Calculated properties

Compound	Symmetry	Case	Theory	Remark	Result
HI* + F* → HF* + I* over Rh(111) at an F precoverage of 11.9 per nm²	-	1.01 nm² cell	rev-vdW-DF2	this method missed its lab check on clean surfaces' barriers; an adsorbed state may be short-lived; the path may rise further; only an estimate, as no saddle converged; the top lies below the separated reactants or products	activation barrier from the separately adsorbed reactants -0.45 eV; reverse activation barrier from the separately adsorbed products 2.44 eV
dimerized Ge(100)-(2×1) with one terminal Ge-H bond per dimer atom	-	etch step (*Ge)2(*GeH)Ge(OH) + H2O(g) → (*Ge)2Ge(OH)2 + *GeH2 (H2O breaking the Ge-Ge dimer bond), 1.28 nm² cell	r2SCAN+rVV10	not checked against measurements	adsorption energy before reaction (negative if bound) -0.50 eV; reaction energy (from the separated reactants to the product) -0.26 eV
bare silicon (111) in the adatom and rest-atom (2×2) reconstruction	-	O atom (bonded to H and C, and to Si of the surface) of intact adsorbed EtOH, coverage 0.65 per nm²	HSE06 ΔSCF on r2SCAN+rVV10 geometries	not checked against measurements; the real surface's full reconstruction is left out	core-level O 1s binding-energy shift (relative to O bonded to H and C in gaseous EtOH) 0.79 eV
aqueous Zr–N bond cleavage by HF and H3O⁺ in the Zr(OH)3-NHZr(OH)3 cluster model of an oxidized zirconium nitride surface	-	3 further explicit waters, etchant at 1 mol/L, its parts already together, a path on which the metal first binds the new group	PBE0-D3(BJ)/SMD//B3LYP-D4	this method missed its lab check; the metal has fewer neighbors than in many solids, so may react far more easily than its film; the metal may hold too few waters; ωB97M-V's barriers on metals are below measured ones; forms with a further bridge, which can be much lower, were left out	Gibbs energy barrier at 25 °C (largest rise from the reactants or any minimum reached first) 59.6 kJ/mol; log10 of the Eyring rate per bond in s⁻¹ (25 °C, 1 mol/L of preassociated etchant) 2.3
bare (10-10)-oriented GaN surface	-	ordered monolayer of the thiol C12H10S (R-SH → RS* + H*, R = biphenyl-4-yl, H* on a surface anion), 2.43 molecules per nm², 2 per cell	r2SCAN+rVV10 on rev-vdW-DF2 geometries	this kind of calculation missed its lab check; such changes were mostly too negative	change in work function on coating (the step in the vacuum level, with no band bending) -0.73 eV
monoclinic HfO2	P21/c	Nb on Hf's site next to interstitial H, in its lowest form at each charge	r2SCAN	not checked against measurements	lowest principal value of the elastic dipole (positive if it expands the crystal) (charge 0) -3.5 eV; middle principal value of the elastic dipole (positive if it expands the crystal) (charge 0) -1.0 eV; highest principal value of the elastic dipole (positive if it expands the crystal) (charge 0) 1.0 eV
Mg on Hf's site in a stack of monoclinic HfO2(010) between TiN(001) electrodes with 7.5 more O per nm²	-	3.1 Å from the electrode's outer plane at interface 1, in the monoclinic HfO2, at a site bonded to 7 O, 9.4×10¹³ per cm²	HSE06	one site in one model; includes a wider rearrangement of the stack; only its sign was checked against measurements	shift of the electron barrier (positive if the effective work function rises) 0.31 eV
unsupported 8-cation-layer Hf0.5Zr0.5O2 (100) slab cleaved from the tetragonal P42/nmc phase	-	indexed on a 3.6 × 3.6 × 5.2 Å cell, Hf and Zr in alternate planes, 1×2 cell, bare	r2SCAN+rVV10	this method missed its lab check; it may have no barrier to the lower form; only metastable	change from the bulk in the spacing between cation layers 7 and 8 (counted from the face with the higher vacuum level) -23.6 %
F-doped amorphous Ga-Zn-O (one F_O, Ga:Zn = 2:1)	-	at an O site originally bonded to Ga at 1.84 Å, Ga at 1.88 Å, Zn at 1.96 Å, Fermi level at the conduction band minimum, against ½F2 and ½O2	DD-PBE0	a learned potential made the glass; not checked against measurements; one site in one model; includes a lasting rearrangement of the glass	formation energy (charge +1) 0.09 eV
borosilicate glass with a 4:15 molar ratio of boron to silicon (model composition Si30B8O72)	-	one N2 molecule, at one cell's lowest site, centred 3.4 Å from the nearest atom of the undisturbed glass, closest contact N to O 3.21 Å	PBE0-D3(BJ) on r2SCAN+rVV10 geometries	not checked against measurements; the glass is a bond-switching model	solution energy (from the free gas, negative if bound) -0.29 eV
surface-hydroxylated bixbyite-structured In2O3(111) bearing 3.4 bridge-bonded OH per nm²	-	surface O atom (bonded to 2 H and In; donating an H bond to Cl, donating an H bond to O; 0.6 Å above the adsorbate-free surface's top heavy atom) beside reacted HCl (split into Cl (on In) and H (on O)), coverage 0.56 per nm²	r2SCAN ΔSCF on r2SCAN+rVV10 geometries	its lab check passed, but had no case like this; other products may be lower	core-level O 1s binding energy (from the vacuum level of the adsorbate-free surface, calibrated to one measured line) 537.79 eV; core-level O 1s binding-energy shift (relative to the substrate's own line) 3.92 eV; initial-state part of the O 1s shift (relative to the substrate's own line) 1.87 eV; final-state (screening) part of the O 1s shift (relative to the substrate's own line) 2.05 eV
•N≡Ga3 dangling bond with an added F, near the interface of Si3N4 on polar-face GaN	-	1.0 Å into the GaN from interface 2, the N face, (000-1), of GaN against Si3N4	HSE06	one site in one model; the passivant doesn't stay bonded at the defect; the defect moves or rebonds away from this site; its depth differs with its charge	net spin moment (charge state -2) 0.00 μB; length of the F atom's shortest bond, to Si (charge state -2) 1.660 Å; intrinsic atomic orbital (IAO) charge of the F atom (charge state -2) -0.57 e
a rearranged form of bare C54-TiSi2(001), after adsorbing 0.6 S per nm²	-	1.57 nm² cell	r2SCAN+rVV10	a rebuilt layer, which a real surface needn't reach; from a provisional projection	mean ICOHP of the intact back bonds to Si before the modification (surface Ti bonded to 1 S of the added atoms) -1.97 eV; mean ICOHP of the intact back bonds to Si after the modification (surface Ti bonded to 1 S of the added atoms) -2.01 eV
O vacancy near the interface of SiO2 on the polar faces of GaN	-	3.0 Å into the amorphous SiO2 from interface 1, the Ga face, (0001), of GaN against SiO2, total charge 0, reaction: among the atoms of Si-Si + HF, a step that breaks Ga-F, Si-Si and O-H and forms Ga-H, Si-F and Si-F	HISS	one path at one site in one model; not checked against measurements	reaction energy (final less initial state) -1.25 eV
second transition state in the aqueous oxidation of the Ge-Si bond of Ge(SiH3)2(OH)-SiH3 (a cluster model of SiGe) by H2O2 with HF	-	3 further explicit waters, etchant at 1 mol/L, its parts already together, multistep oxidation; at this point: Ge-Si breaks	ωB97M-V/SMD//B3LYP-D4	-	Ge-Si Wiberg bond order (bond to the leaving group) 0.61; intrinsic atomic orbital charge on the central Ge 0.11 e; intrinsic atomic orbital charge on the leaving Si 0.81 e
first intermediate in the aqueous cleavage of the Si-O bond of Si(OH)2-O in the ring Si(OH)2O(SiH2O)3 (a cluster model of SiO2) by HF with HCl	-	3 further explicit waters, etchant at 1 mol/L, its parts already together, associative path; at this point: adduct	ωB97M-V/SMD//B3LYP-D4	-	Si-O Wiberg bond order (bond to the leaving group) 0.69; intrinsic atomic orbital charge on the central Si 1.92 e; intrinsic atomic orbital charge on the leaving O -1.02 e; Si-F Wiberg bond order (new bond) 0.49
2×1 reconstructed Si0.5Ge0.5(100) surface, each dimer atom bearing one H, with O added at a density of 6.5 per square nanometre	-	recoil ejection of SiO from the surface, kick along the outward normal to the group SiO as a whole with ligands that it shared with its neighbours, which has 1 Si-Ge, 2 Si-O and 1 O-Si bonds to the surface and whose Si lies 2.45 Å below the highest atom, 1.22 nm² cell at 0 K, one trajectory after a recoil of 17.73 eV	r2SCAN molecular dynamics	-	gain in potential energy (at 80.94 fs) 12.80 eV; gain in potential energy (at 103.4 fs) 13.50 eV; gain in potential energy (at 125.9 fs) 12.46 eV
pre-reaction complex of the gas-phase protolysis Al(CH3)2Cl + CH3CH(CH3)OH → Al(CH3CH(CH3)O)(CH3)Cl + CH4	-	singlet	ωB97X-D3(BJ)	-	H-C distance (bond that the reaction forms) 2.97 Å; H-C Mayer bond order (bond that the reaction forms) 0.00
(110) facet of MgF2	-	ligand transfer F* + Al(CH3)3 → CH3* + AlF(CH3)2, which hands CH3 to a top Mg atom (originally bonded to 5 F; already with 1 CH3 in place of as many F), 1.58 nm² cell	rev-vdW-DF2//r2SCAN+rVV10	not checked against measurements; the product has a lower form	reaction energy (from the separated reactants to the separated products) 1.97 eV
HfCp(NMe2)3 adsorbed on bare InP(110)	-	coverage 0.68 per nm², intact	r2SCAN+rVV10	-	deformation energy of the surface 0.24 eV; deformation energy of the adsorbate 0.66 eV; interaction energy of the deformed adsorbate and surface -2.30 eV; nonlocal dispersion term of the adsorption energy -0.70 eV
gaseous EtSH	-	name: ethanethiol	binary-encounter-Bethe (BEB) theory on G0W0 levels//ωB97X-D3(BJ)	not checked against measurements	electron energy at the peak of the ionization cross section 68 eV
amorphous ternary oxide containing gallium and zinc in a mole ratio of 1 to 1	-	O atom (neighbours Ga at 1.90 Å (which has 4 O), Zn at 2.01 Å (4 O), Zn at 2.06 Å (4 O), Zn at 2.12 Å (4 O)), defect-free, quenched sample 8	HSE06 ΔSCF on r2SCAN geometries	not checked against measurements; a learned potential made the glass	core-level O 1s binding-energy shift (relative to its element's mean in the defect-free film) 0.31 eV
clean (110) surface of tungsten	-	surface W atom (bonded to 10 W, and to Cl of the adsorbate; level with the adsorbate-free surface's top heavy atom; one of 6 alike) beside reacted PCl3 (split into P (on W) and 3 × Cl (on W)), coverage 0.88 per nm²	PBEsol ΔSCF on r2SCAN+rVV10 geometries	its lab check passed, but had no case like this; other products may be lower	core-level W 4f7/2 binding energy (from the Fermi level, calibrated to one measured line) 31.28 eV; core-level W 4f7/2 binding-energy shift (relative to the substrate's own line) -0.11 eV
Si3N4/Si(111)	-	N atom (bonded to 1 H at 1.04 Å and 3 Si at 1.79 to 1.90 Å; 5.2 Å from the defect's centre; 1.6 Å into the amorphous Si3N4 from the interface) at an N vacancy (charge +1; 1.2 Å into the amorphous Si3N4 from the interface) in a stack	r2SCAN ΔSCF on HSE06 geometries	atoms' shifts narrowly missed their lab check; one small model of the interface; atoms move off their sites	core-level N 1s binding-energy shift (relative to the same atom without the defect) 1.96 eV
Ru(0001) with a quarter monolayer of atomic oxygen adsorbed at hcp hollows in a (2×2) arrangement	-	I atom (bonded to Si, and to Ru of the surface; one of 3 alike) of intact adsorbed SiI4, coverage 0.99 per nm²	r2SCAN on r2SCAN+rVV10 geometries	at best metastable, as a reacted form is lower	Bader charge of I (ground state) -0.27 e; Bader charge of I (with the core hole, counting its charge) 0.08 e; adsorbate's gain of Bader electrons with the core hole (which overstates the charge transfer) 0.80
reaction Al(dmap)I2* → AlI2* + dmap* on Al/Cu-terminated θ-CuAl2(101)	-	dmap: 1-dimethylamino-2-propoxide	rev-vdW-DF2	this method missed its lab check; an earlier saddle may be higher	activation barrier from the adsorbed reactant 0.98 eV; energy of the transition state relative to the gas-phase reactant -0.51 eV
gas-phase dissociative electron attachment e⁻ + AsMe2(tBu) → AsMe2⁻ + tBu	-	-	PBE0-D3(BJ)//ωB97X-D3(BJ)	not checked against measurements	thermochemical threshold energy at 0 K 1.73 eV
the aqueous cleavage of the Ge-O bond of Ge(GeH3)3-OH (a cluster model of germanium) by OH⁻	-	3 further explicit waters, etchant at 1 mol/L, associative path	LC-ωPBE-D3(BJ)/SMD//B3LYP-D4	this method missed its lab check; rough, as its top isn't a saddle	Gibbs energy barrier at 25 °C (largest rise from the reactants or any minimum reached first) 40.4 kJ/mol; log10 of the Eyring rate per bond in s⁻¹ (25 °C, 1 mol/L of etchant) 5.7
reaction SiH3Cl* → SiH2Cl* + H* on Ru/Si-terminated CsCl-type RuSi(110) precovered with 14.4 Si per nm²	-	0.97 nm² cell	harmonic transition-state theory on rev-vdW-DF2	this method missed its lab check on clean surfaces' barriers	log10 of the forward rate constant in s⁻¹ (200 °C) 4.2; log10 of the forward rate constant in s⁻¹ (300 °C) 5.4; log10 of the forward rate constant in s⁻¹ (400 °C) 6.3; log10 of the reaction probability per collision from the gas (300 °C) -7.1
amorphous Ga-Zn oxide (Ga:Zn = 5:1)	-	nearest metal to an H on metal at an O vacancy holding one H (charge -1; with two electrons trapped on metals)	HSE06 ΔSCF on r2SCAN geometries	not checked against measurements; a learned potential made the glass; without the cell's charged background, about 0.2 eV higher per unit of positive charge; some sites include a lasting rearrangement of the glass	core-level Ga 2p binding-energy shift (relative to its element's mean in the defect-free film, mean over 21 sites where that is Ga) -0.33 eV; core-level Ga 2p binding-energy shift (relative to its element's mean in the defect-free film, lowest of 21 sites where that is Ga) -0.82 eV; core-level Ga 2p binding-energy shift (relative to its element's mean in the defect-free film, highest of 21 sites where that is Ga) 0.44 eV; core-level Ga 2p binding-energy shift (relative to its element's mean in the defect-free film, mean over the 12 sites where it's bonded to 3 O and 1 H) -0.33 eV; core-level Ga 2p binding-energy shift (relative to its element's mean in the defect-free film, mean over the 9 sites where it's bonded to 4 O and 1 H) -0.34 eV
transition state of the gas-phase protolysis MoCp2Cl2 + HI → MoCpCl2I + CpH	-	triplet path, step 2 of 2	ωB97X-D3(BJ)	-	magnitude of the imaginary frequency 149 cm-1; total Hirshfeld charge on the first reactant's atoms 0.34 e; net spin population on the first reactant's atoms 1.70
4H-silicon carbide	#186	nearest-neighbor As_Si–Vac_Si pair, on the hexagonal site of Si and the quasi-cubic site of Si, net spin 3 μB at charge 0 and 2 μB at charge -1, in a metastable form at charge -1	HISS	the same atoms are lower as another defect; the spin is unsure; such barriers missed their lab check, and real ones can be far lower	Marcus capture barrier (hole capture at charge -1) 2.28 eV